a-InGaZnO4 at a low density of 4.75 g/cm³, Ga atom (bonded to 4 O at 1.83 to 1.88 Å), defect-free, melt-quenched sample 8 by LAK on r2SCAN geometries (remark: such values missed their lab check; a learned potential made the glass) -> ⁷¹Ga C_Q -11.2 MHz